Calculated properties

crystal, case, theory, remark, result
cubic yttria, "pair made of a F-for-O substitution and a vacant Y site (F(O)–Va(Y)), charge -1, spin 1/2, on the Y site with 6 O at a mean 2.28 Å, about C1 symmetry, nucleus: Y with 6 O at 2.23 to 2.32 Å, 2.3 Å from the atom with the most spin", HSE06, this charge is never the stable one; the isotropic part lacks core polarization, isotropic ⁸⁹Y hyperfine coupling a 6.54 MHz; axial ⁸⁹Y hyperfine coupling b (A∥ = a + 2b) -0.45 MHz
Mo(110) whose terrace holds 3.6 Cl atoms per nm², "etch step *MoCl + *Cl → MoCl2(g) (the Mo is an adatom, and takes Cl from the terrace), 1.12 nm² surface cell", RPBE//r2SCAN+rVV10, not checked against measurements; a higher saddle may lie on the way, activation barrier 0.26 eV; reverse barrier (from the adsorbed products) 0.60 eV
amorphous In-Ga-Zn oxide (In:Ga:Zn = 5:1:6), "In atom (bonded to 4 O; to 5 O without the defect; 2.36 Å from the defect) at an O vacancy holding one H (charge +1; as H on metal; the missing O was bonded to 3 In and 1 Ga; nearest metals Ga at 1.7 Å, In at 2.4 Å, In at 2.4 Å, In at 2.8 Å and Zn at 3.5 Å)", LAK on r2SCAN geometries, "such values missed their lab check, which had only other elements; a learned potential made the glass", quadrupole coupling C_Q of ¹¹⁵In 264 MHz
theta-aluminum oxide, "pair made of a F-for-O substitution and H in an interstitial position (F(O)–H(i)), charge -1, spin 1/2, on the O site with 3 Al at a mean 1.83 Å, about C1 symmetry, nucleus: Al with 6 O at 1.79 to 2.03 Å, 3.24 Å from the atom with the most spin", r2SCAN on HSE06 geometries, this charge is never the stable one, quadrupole coupling eQVzz/h of ²⁷Al -7.50 MHz; net spin on the atom (in its Voronoi cell) 0.013 electrons
SiI3N(C(CH3)(NCH(CH3)2))(CH(CH3)2) adsorbed on Ni/Si-terminated NiSi(010) (axes b < a < c), -, rev-vdW-DF2, "the surface itself rearranges; a lower, chelated state may have been missed", zero-point energy change on adsorption -0.03 eV; net Bader charge on the adsorbate -0.01 e; work function change on adsorption (one adsorbate per 1.73 nm²) -0.60 eV; highest harmonic wavenumber of the adsorbate 3057 cm-1
a single Al adatom on monolayer WSe2, -, PBEsol, the same calculation in r2SCAN+rVV10 missed its lab check on metal adatoms; the program warned about an electronic state, adsorption energy from the free atom (negative if bound) -1.244 eV
ethylenediamine-assisted hydrolysis of the Si–C bond in the low-k organosilicate cluster model Si(OH)F2–CH3 in aqueous solution, "extra explicit waters: 3, etchant: 1 M, mechanism: associative", r2SCAN-D4/SMD//B3LYP-D4, this method missed its lab check, "Gibbs energy barrier at 25 °C (largest rise from the reactants or any minimum reached first) 130.5 kJ/mol; log10 of the Eyring rate per bond in s⁻¹ (25 °C, 1 mol/L of etchant) -10.1"
HfO2/Si(001), Hf atom (bonded to 5 O at 1.99 to 2.29 Å and 1 Si at 3.15 Å; 3.2 Å from the defect's centre; 2.3 Å into the amorphous HfO2 from the interface) at a Si dangling bond (backed by three Si) (charge -1; 0.3 Å into the Si from the interface) in a stack, HSE06 ΔSCF, atoms' shifts narrowly missed their lab check; one small model of the interface; the frozen core made Hf's shifts 21% too large in test molecules, core-level Hf 4f binding-energy shift (relative to the same atom without the defect) -0.33 eV